Simulation summary

Within HSE06, LaAg4Zn in Cmmm is found to have a formation energy of -0.22 eV/atom.
MgZrSiO5 in Cc was studied in optB88-vdW (remark: doubtful: it includes the strain energy of another functional's geometry), where its formation energy equals -3.28 eV/atom.